Relaxed structures from a DFT study of the gas-phase oxidative addition Ir(MeCp) + HBr → IrH(MeCp)Br

They can include metastable forms and fragments. Learned potentials proposed many of the starting structures.

A free molecule (1 Br, 6 C, 8 H and 1 Ir atoms, singlet), relaxed in ωB97X-D3(BJ):
16
pbc="F F F"
Ir 0.051 -0.877 1.075
Br -1.318 -1.384 2.97
C -1.331 -0.063 -1.686
H -1.187 -1.06 -2.125
H -2.322 -0.03 -1.212
H -1.308 0.684 -2.497
C -0.257 0.234 -0.686
C 1.086 -0.285 -0.696
H 1.493 -0.997 -1.411
C 1.74 0.234 0.463
H 2.757 0.006 0.782
C 0.856 1.211 1.091
H 1.078 1.769 2.001
C -0.349 1.225 0.385
H -1.245 1.789 0.641
H 0.256 -2.454 0.904

The reactants' complex (1 Br, 6 C, 8 H and 1 Ir atoms, triplet), relaxed in ωB97X-D3(BJ):
16
pbc="F F F"
Ir -0.971 -1.097 0.035
C 1.676 0.836 1.037
H 1.262 0.992 2.045
H 2.266 1.731 0.775
H 2.367 -0.02 1.078
C 0.584 0.602 0.034
C -0.737 1.151 0.084
H -1.123 1.805 0.865
C -1.456 0.703 -1.076
H -2.47 0.988 -1.352
C -0.563 -0.117 -1.856
H -0.782 -0.56 -2.826
C 0.698 -0.166 -1.168
H 1.593 -0.687 -1.506
Br -0.663 -2.577 1.957
H -1.681 -3.582 1.874
